PBEsol on HSE06 geometries predicts that the complex formed by a La dopant on a Hf site and a missing O atom in ordered Hf0.5Zr0.5O2 (space group Pc, No. 7) (polar orthorhombic phase, Hf and Zr in alternate (001) planes, charge -2, spin 1/2, on the O site with 2 Hf and 1 Zr at a mean 2.11 Å, about C1 symmetry, nucleus: O with 2 Zr at 2.04 to 2.12 Å and 1 Hf at 2.07 Å, 6.22 Å from the atom with the most spin) has an isotropic hyperfine parameter a for ¹⁷O of -5.59 MHz, a uniaxial hyperfine constant b of the oxygen-17 nucleus (A∥ = a + 2b) of -2.82 MHz, a CQ(¹⁷O) of 1.08 MHz and a net unpaired spin inside the atomic Voronoi polyhedron of 0.037 electrons.

r2SCAN on HSE06 geometries gives the complex formed by a Mg dopant on a Hf site and an interstitial Cu atom in m-HfO2 (charge +2, spin 1/2, about C1 symmetry, nucleus: O with 1 Cu at 1.81 Å, 2 Hf at 2.17 to 2.27 Å and 1 Mg at 2.23 Å, 2.71 Å from the atom with the most spin) (remark: in a test radical the isotropic part was over 25% off the all-electron value) an isotropic hyperfine parameter a for ¹⁷O of -18.5 MHz and a uniaxial hyperfine constant b of the oxygen-17 nucleus (A∥ = a + 2b) of -10.9 MHz.

PBEsol on HSE06 geometries predicts that the complex formed by a Be dopant on a Ga site and a Li dopant on a Ga site in β-Ga2O3 (space group C2/m, No. 12) (charge -2, spin 1/2, on the Ga site with 4 O at a mean 1.84 Å and the Ga site with 6 O at a mean 2.00 Å, about C1 symmetry, nucleus: O with 3 Ga at 1.86 to 1.95 Å, 2.67 Å from the atom with the most spin) has an isotropic hyperfine parameter a for ¹⁷O of -10.4 MHz, a uniaxial hyperfine constant b of the oxygen-17 nucleus (A∥ = a + 2b) of -16.7 MHz, a CQ(¹⁷O) of 4.43 MHz and a net unpaired spin inside the atomic Voronoi polyhedron of 0.102 electrons.

HSE06 predicts that the complex formed by a Sc dopant on a Mg site and a missing Mg atom in MgO (charge +1, spin 1, about C2v symmetry, nucleus: O with 6 Mg at 2.06 to 2.13 Å, 2.94 Å from the atom with the most spin, mean of 2 alike) (remark: HSE06, which gave the structure, may spread the hole too far) has an isotropic hyperfine parameter a for ¹⁷O of -0.81 MHz, a uniaxial hyperfine constant b of the oxygen-17 nucleus (A∥ = a + 2b) of -2.43 MHz, a CQ(¹⁷O) of -0.65 MHz, a η_EFG of 0.57, a net unpaired spin inside the atomic Voronoi polyhedron of 0.026 electrons and a p-orbital spin population in the atom's PAW sphere of 0.024 electrons.

HSE06 predicts that Co on Zr's site in monoclinic ZrO2 (space group P21/c) (charge +2, spin 5/2, about C1 symmetry, nucleus: O with 1 Co at 1.73 Å and 2 Zr at 2.26 Å, 1.73 Å from the atom with the most spin) (remark: a lower, rearranged state exists; the ground state is unsure) has an isotropic hyperfine parameter a for ¹⁷O of -9.32 MHz, a uniaxial hyperfine constant b of the oxygen-17 nucleus (A∥ = a + 2b) of -6.83 MHz, a CQ(¹⁷O) of -3.99 MHz, a η_EFG of 0.89, a net unpaired spin inside the atomic Voronoi polyhedron of 0.348 electrons and a spin-up minus spin-down s occupation in the atom's PAW sphere of 0.008 electrons.

r2SCAN on HSE06 geometries predicts that an Ir dopant on a Zn site in ZnO (charge 0, spin 3/2, about C3v symmetry, nucleus: O with 4 Zn at 1.96 to 1.98 Å, 4.94 Å from the atom with the most spin, mean of 3 alike) (remark: in a test radical the isotropic part was over 25% off the all-electron value) has an isotropic hyperfine parameter a for ¹⁷O of -1.37 MHz and a uniaxial hyperfine constant b of the oxygen-17 nucleus (A∥ = a + 2b) of -0.19 MHz.

HSE06 gives the complex formed by a Ca dopant on an Y site and a Si dopant on an Y site in cubic Y2O3 (charge -1, spin 1/2, on the Y site with 6 O at a mean 2.28 Å and the Y site with 6 O at a mean 2.28 Å, about C1 symmetry, nucleus: O with 4 Y at 2.21 to 2.30 Å, 4.18 Å from the atom with the most spin) (remark: this charge is never the stable one) an isotropic hyperfine parameter a for ¹⁷O of -14.2 MHz, a uniaxial hyperfine constant b of the oxygen-17 nucleus (A∥ = a + 2b) of -2.67 MHz, a net unpaired spin inside the atomic Voronoi polyhedron of 0.060 electrons, a spin-up minus spin-down s occupation in the atom's PAW sphere of 0.002 electrons and a p-orbital spin population in the atom's PAW sphere of 0.010 electrons.

PBEsol on HSE06 geometries predicts that the complex formed by a C dopant on an O site and a S dopant on an O site in low quartz (SiO2) (charge +1, spin 1/2, about C1 symmetry, nucleus: O with 2 Si at 1.60 to 1.62 Å, 2.73 Å from the atom with the most spin) has an isotropic hyperfine parameter a for ¹⁷O of -22.5 MHz, a uniaxial hyperfine constant b of the oxygen-17 nucleus (A∥ = a + 2b) of -3.67 MHz, a CQ(¹⁷O) of -4.91 MHz and a net unpaired spin inside the atomic Voronoi polyhedron of 0.025 electrons.

PBEsol on HSE06 geometries predicts that Ag on Al's site in alpha-Al2O3 (space group R-3c) (charge 0, spin 1, about C3 symmetry, nucleus: O with 4 Al at 1.84 to 2.00 Å, 4.2 Å from the atom with the most spin, mean of 3 alike) has an isotropic hyperfine parameter a for ¹⁷O of -2.86 MHz, a uniaxial hyperfine constant b of the oxygen-17 nucleus (A∥ = a + 2b) of -1.40 MHz, a CQ(¹⁷O) of 2.04 MHz and a net unpaired spin inside the atomic Voronoi polyhedron of 0.016 electrons.

DD-PBE0 on HSE06 geometries predicts that Fe on Hf's site in HfSiO4 (space group I41/amd) (charge -2, spin 2, about D2d symmetry, nucleus: O with 1 Si at 1.63 Å and 2 Hf at 2.08 to 2.32 Å, 4.56 Å from the atom with the most spin, mean of 4 alike) has an isotropic hyperfine parameter a for ¹⁷O of -0.43 MHz, a uniaxial hyperfine constant b of the oxygen-17 nucleus (A∥ = a + 2b) of -0.16 MHz, a CQ(¹⁷O) of -2.85 MHz and a net unpaired spin inside the atomic Voronoi polyhedron of 0.001 electrons.

DD-PBE0 on HSE06 geometries predicts that the complex formed by a F dopant on an O site and an O-on-N antisite in orthorhombic Si2N2O (space group Cmc21, No. 36) (charge +1, spin 1/2, about C1 symmetry, nucleus: O with 2 Si at 1.60 to 1.63 Å, 3.78 Å from the atom with the most spin) (remark: this charge is never the stable one) has an isotropic hyperfine parameter a for ¹⁷O of -5.17 MHz, a uniaxial hyperfine constant b of the oxygen-17 nucleus (A∥ = a + 2b) of -0.50 MHz, a CQ(¹⁷O) of -5.22 MHz and a net unpaired spin inside the atomic Voronoi polyhedron of 0.003 electrons.

HSE06 predicts that a germanium–oxygen divacancy in quartz-type GeO2 (charge +1, spin 1/2, about C1 symmetry, nucleus: O with 1 Ge at 1.77 Å, with the most spin) has an isotropic hyperfine parameter a for ¹⁷O of -35.9 MHz, a uniaxial hyperfine constant b of the oxygen-17 nucleus (A∥ = a + 2b) of -139 MHz, a CQ(¹⁷O) of -14.6 MHz, a η_EFG of 0.89, a net unpaired spin inside the atomic Voronoi polyhedron of 0.959 electrons and a spin-up minus spin-down s occupation in the atom's PAW sphere of 0.012 electrons.